Simulation summary

* 3C-SiC, Pt_Si, 3C polytype, charge +1, spin 1/2, about C1 symmetry, nucleus: C with 3 Si at 1.86 to 1.91 Å and 1 Pt at 2.02 Å, 2.02 Å from the atom with the most spin: PBEsol on HSE06 geometries A_iso(¹³C) 6.87 MHz, dipolar ¹³C hyperfine coupling constant T (A∥ = a_iso + 2T) 10.0 MHz, atomic spin population (Voronoi partitioning) 0.103 electrons
* C (Fd3̄m), Hg_C, charge 0, spin 1, about C2v symmetry, nucleus: C with 4 C at 1.51 to 1.55 Å, 4.61 Å from the atom with the most spin, mean of 4 alike: DD-PBE0 on HSE06 geometries A_iso(¹³C) 8.68 MHz, dipolar ¹³C hyperfine coupling constant T (A∥ = a_iso + 2T) 1.22 MHz, atomic spin population (Voronoi partitioning) 0.018 electrons
* AlN, C_N-B_Al pair, charge +2, spin 1/2, about Cs symmetry, nucleus: C with 1 N at 1.53 Å, 1 B at 1.54 Å and 2 Al at 2.33 Å, part of the defect and with the most spin: hybrid DFT (HSE06) A_iso(¹³C) 70.0 MHz, dipolar ¹³C hyperfine coupling constant T (A∥ = a_iso + 2T) 59.4 MHz, atomic spin population (Voronoi partitioning) 0.630 electrons, local s-channel spin population (PAW-sphere projection) 0.021 electrons, p-projected spin magnetization within the atom's PAW sphere 0.325 electrons
* Si₂N₂O (Cmc2₁), P_Si-C_N pair, charge +1, spin 1/2, about C1 symmetry, nucleus: C with 1 P at 1.73 Å and 2 Si at 1.83 to 1.84 Å, part of the defect and with the most spin: DD-PBE0 on HSE06 geometries A_iso(¹³C) 70.5 MHz, dipolar ¹³C hyperfine coupling constant T (A∥ = a_iso + 2T) 68.9 MHz, atomic spin population (Voronoi partitioning) 0.796 electrons
* polar orthorhombic HfO₂ (Pca2₁), Zr_Hf-C_O pair, charge +1, spin 1/2, on the O site with 4 Hf at a mean 2.18 Å, about C1 symmetry, nucleus: C with 1 O at 1.43 Å, 3 Hf at 2.22 to 2.52 Å and 1 Zr at 2.25 Å, part of the defect and with the most spin: hybrid DFT (HSE06) (remark: the electron may be partly the host's own) A_iso(¹³C) 55.1 MHz, dipolar ¹³C hyperfine coupling constant T (A∥ = a_iso + 2T) 62.9 MHz, atomic spin population (Voronoi partitioning) 0.646 electrons, local s-channel spin population (PAW-sphere projection) 0.019 electrons, p-projected spin magnetization within the atom's PAW sphere 0.338 electrons
* hexagonal BN, V_N-C_B pair, at the measured lattice, charge +1, spin 1/2, about C2v symmetry, nucleus: C with 2 N at 1.32 Å, part of the defect and with the most spin: hybrid DFT (HSE06) A_iso(¹³C) 602 MHz, dipolar ¹³C hyperfine coupling constant T (A∥ = a_iso + 2T) 54.2 MHz, atomic spin population (Voronoi partitioning) 0.582 electrons, local s-channel spin population (PAW-sphere projection) 0.089 electrons, p-projected spin magnetization within the atom's PAW sphere 0.313 electrons
* α-Al₂O₃ (R3̄c), Zr_Al-C_Al pair, charge -1, spin 1/2, about C1 symmetry, nucleus: C with 1 O at 1.28 Å and 1 Zr at 2.24 Å, part of the defect and with the most spin: r2SCAN on HSE06 geometries (remark: this charge is never the stable one; in a test radical the isotropic part was over 25% off the all-electron value) A_iso(¹³C) 246 MHz, dipolar ¹³C hyperfine coupling constant T (A∥ = a_iso + 2T) 81.6 MHz
* monoclinic Ga₂O₃, Sn_Ga-C_O pair, charge 0, spin 1/2, on the Ga site with 6 O at a mean 2.00 Å and the O site with 3 Ga at a mean 1.87 Å, about Cs symmetry, nucleus: C with 2 Ga at 1.87 Å and 1 Sn at 2.01 Å, part of the defect and with the most spin: DD-PBE0 on HSE06 geometries (remark: this charge is never the stable one) A_iso(¹³C) 85.3 MHz, dipolar ¹³C hyperfine coupling constant T (A∥ = a_iso + 2T) 70.8 MHz, atomic spin population (Voronoi partitioning) 0.821 electrons